Simulation summary

FeIr4In3 (space group P4/mmm)
functional: DFT-r2SCAN
N(E) within ~0.2 eV of EF: 0.355 states/eV per atom
spin polarisation near the Fermi level: -26.72 %
largest single-site spin moment (m_max): 3.510 Bohr magnetons